crystal	space group	system	theory	remark	substitution energy E_sub [eV]
δ′-NbN	P63/mmc	O substituting for N, 1 in 18	r2SCAN meta-GGA	doubtful: it includes the strain energy of another functional's geometry	-0.97
hafnium titanium nitride HfTi2N3	P2/m	substitutional carbon impurity at the nitrogen site (site 4 of 4), 1 of 12 replaced	DFT (PBE)	-	1.33
hafnium palladium silicide HfPdSi	Pnma	substitutional antimony impurity at the silicon site, 1 of 8 replaced	DFT (PBEsol)	doubtful: it includes the strain energy of another functional's geometry	1.46
InGaO3	P63/mmc	Ge substituting for Ga, 1 in 6	PBE+D3	doubtful: it includes the strain energy of another functional's geometry	1.59
Hf3TaNb2N6	P3m1	V substituting for Hf (site 1 of 3), 1 in 12	MACE-MPA-0 (machine-learned potential)	-	1.89
GeSi7	Amm2	substitutional bismuth impurity at the germanium site, 1 of 4 replaced	SevenNet-l3i5 (machine-learned potential)	-	1.73
InAl3PAs3	Cm	substitutional magnesium impurity at the indium site, 1 of 4 replaced	DFT (PBEsol)	-	0.29
LiOH	P4/nmm	substitutional lead impurity at the lithium site, -1% biaxial strain in the (001) plane, 1/8 doping	SCAN	doubtful: it includes the strain energy of another functional's geometry	6.44
Sn4S3Se5	P1	Bi substituting for Sn (site 3 of 4), 1 in 8	PET-MAD-S 1.6+D3(BJ) (machine-learned potential)	-	1.11
rutile MnF2	-	substitutional iron impurity at the manganese site, 1 of 8 replaced	DFT (PBEsol)	-	1.19
indium gallium aluminum oxide InGaAl2O6	R3	substitutional zinc impurity at the aluminum site (site 2 of 2), 1 of 8 replaced	DFT (PBE)	doubtful: it includes the strain energy of another functional's geometry	5.78
β-Si3N4	-	substitutional germanium impurity at the silicon site, 1 of 12 replaced	MACE-MPA-0 (machine-learned potential)	-	2.52
Mg-Ag-Zn compound MgAg6Zn	P4/mmm	substitutional cadmium impurity at the magnesium site, 1 of 4 replaced	PET-OMat-S (machine-learned potential)	-	0.46
CdAl2SO3	R-3m	Ag substituting for Cd, 1 in 4	r2SCAN meta-GGA	-	2.25
cubic NiO	-	substitutional indium impurity at the nickel site, 1 of 16 replaced	DFT (PBE)	not the ground state	-1.27
TiAl3-type TaGa3	-	substitutional germanium impurity at the gallium site (site 1 of 2), 1 of 27 replaced	DFT (PBEsol)	-	0.78
wurtzite MgTe	-	substitutional antimony impurity at the tellurium site, 1 of 18 replaced	DFT (PBE)	doubtful: it includes the strain energy of another functional's geometry	2.42
HfZrS3Se	P3m1	P substituting for Se (next to 3 Hf), 1 in 6	MACE-MPA-0+D3(BJ) (machine-learned potential)	-	1.99
SnSiGe2	I-42d	As substituting for Ge, 1 in 16	r2SCAN meta-GGA	doubtful	0.42
In2SeS	P-6m2	substitutional antimony impurity at the selenium site, 1 of 8 replaced	DFT-LDA	doubtful: it includes the strain energy of another functional's geometry	2.00
Mg2SSe	I-4m2	substitutional nitrogen impurity at the sulfur site, 1 of 8 replaced	DFT (PBE)	doubtful	3.78
Ga2AlN2P	Cm	substitutional silicon impurity at the gallium site (site 2 of 4), 1 of 8 replaced	PET-OMat-S (machine-learned potential)	-	0.14
Si4CGe3	R3m	substitutional cobalt impurity at the silicon site (next to 1 C), 1 of 16 replaced	DFT-LDA	-	1.08
W4S5Te3	P3m1	substitutional tantalum impurity at the tungsten site (site 4 of 4), 1 of 12 replaced	DFT (PBE)	doubtful: it includes the strain energy of another functional's geometry	-1.37
zincblende GaAs	F-43m	substitutional germanium impurity at the gallium site, 1 of 16 replaced	PET-OMat-S (machine-learned potential)	-	0.95
YBi2O4Br	P4/mmm	S substituting for Br, 1 in 4	DFT (PBE)	doubtful: it includes the strain energy of another functional's geometry	2.56
K	Im-3m	Rb substituting for K, 1 in 32	DFT (PBE)	-	0.01
rock-salt TaC	Fm-3m	B substituting for C, 1 in 16	SevenNet-l3i5 (machine-learned potential)	-	0.13
In3AsSb2	P-3m1	Se substituting for As, 1 in 4	WC	doubtful: it includes the strain energy of another functional's geometry	-0.85
NaCl-type CaSe	-	substitutional tellurium impurity at the selenium site, 1 of 16 replaced	r2SCAN meta-GGA	-	1.03
GeSi3	R-3	substitutional antimony impurity at the germanium site, 1 of 8 replaced	TPSS	doubtful: it includes the strain energy of another functional's geometry	0.55
molybdenum tungsten selenide MoWSe4	P-3m1	substitutional antimony impurity at the tungsten site, 1 of 6 replaced	PBE+D3(BJ)	-	4.15